DFT results

- Ge (germanium), boron at an interstitial site (B_i), net charge -1 e: r2SCAN (remark: rough, as its electronic state depends on the k-points) nearest-neighbor B–Ge distance 2.01 Å, radial force constant of the shortest B–Ge pair 11.1 eV/Å², d(B–Ge) for the 2nd closest Ge atom 2.06 Å, B–Ge stretching force constant for the 2nd nearest Ge atom 8.7 eV/Å², distance from B to each of its 3rd to 4th closest Ge neighbors 2.15 Å, B–Ge stretching force constant for the 3rd to 4th nearest Ge atoms 4.8 eV/Å²